Computed values

With RPBE-D3//r2SCAN+rVV10, we obtain for adsorbed SiH₄ on the hydroxylated (-111) surface of monoclinic HfO₂, with 2.3 terminal and 2.3 bridging OH groups per nm² (adsorbed as the whole molecule, 0.76 per square nanometre) (remark: not checked against measurements) an energy of adsorption, negative when adsorption is favorable of -0.11 eV.